Formula; System; Theory; Remark; Result
solid Ga2(tBu)4(CH5N2)2 (CH5N2 has SMILES C[N-]N); molecular crystal, space group P21/c, 2 formula units per primitive cell, hypothetical packing copied from the Al analogue, an ordered model of a disordered crystal; rev-vdW-DF2; "this method missed its lab check on differences between like compounds; melting and decomposition are ignored; this method overstates metal-organics' vapor pressures, on average over tenfold; this functional's sublimation energies depend on the pseudopotentials"; "log10 vapour pressure (Pa) at 25 °C -5.3; log10 vapour pressure (Pa) at 125 °C 0.4; log10 vapour pressure (Pa) at 175 °C 2.2; log10 vapour pressure (Pa) at 225 °C 3.7; T_sub at a vapor pressure of 1 Torr 445 K"
GaN(0001), with NH2 on three in four of the top Ga atoms and NH3 on the rest, after adsorbing 7.6 HCl per nm²; reaction HCl(g) → HCl(surface, split or whole), 1.05 nm² cell; rev-vdW-DF2//r2SCAN+rVV10; "not checked against measurements; a rebuilt layer, which a real surface needn't reach; the polar slab has an unscreened field"; "average reaction energy from zero to this coverage -1.41 eV; average reaction energy from 5.7 per nm² to this coverage -1.15 eV"